Task: estimate the HISS result for near-interface H interstitial in the m-HfO2(001)/a-SiO2 stack (4.7 Å into the monoclinic HfO2 from interface 1, bonded to 1 O at charge +1, bonded to 3 Hf at charge -1) (remark: one site in one model; the same calculation in HSE06 missed its lab check).
Answer: trap level E_t(+1/-1) above E_V of monoclinic HfO2 4.70 eV